With revTPSS, we obtain for the (10-10) facet of 2H-AlN (13.5 Å film) an E_vac − E_VBM of 5.7 eV. Experiment gives AlN (P63mc) an ionisation energy of 9.5 eV (air-exposed epitaxial film, unchanged after sputter and anneal, synchrotron ARUPS).

Calculations on the (0001) surface of hexagonal La2O3 (P-3m1) (6.2 Å film) with hybrid DFT (HSE06) yield an E_vac − E_VBM of 6.5 eV.

Calculations on the (11-20) facet of rhombohedral Ga3Al2P2As3 (R3m) (4.0 Å film) with DFT (PBE) yield an E_vac − E_VBM of 5.5 eV.

With DFT (LDA), we obtain for a two-dimensional crystal of 3R-MoSe2 (R3m) (3 layers) (remark: doubtful) an E_vac − E_VBM of 5.3 eV.

Calculations on the (001) facet of rutile GeO2 (4.3 Å film) with PBEsol+D3(BJ) yield an E_vac − E_VBM of 6.9 eV.

Calculations on the (100) surface of Cd5Se2Te3 (I-4m2) (6.7 Å film) with DFT (PBEsol) yield an E_vac − E_VBM of 5.3 eV.

With DFT (PBE), we obtain for the (11-20) facet of rhombohedral Al2O3 (R3m) (10.6 Å film) an E_vac − E_VBM of 6.6 eV.

With DFT (PBE), we obtain for the (111) facet of vacancy-ordered double perovskite Cs2TeCl6 (Fm-3m) (18.1 Å film) an E_vac − E_VBM of 6.3 eV.